Simulation summary

Q: What does rev-vdW-DF2 give for Sn$_{4}$Ge$_{4}$Se$_{7}$S (space group P1)?
A: The energy of mixing from SnGeS2 and SnGeSe2 in the P21/c structure is 2.062 meV/atom.

Task: estimate the hybrid DFT (HSE06) result for SnGeSeS (space group Pc) (remark: doubtful: it includes the strain energy of another functional's geometry).
Answer: energy of mixing from SnGeS2 and SnGeSe2 in the P21/c structure 5.568 meV/atom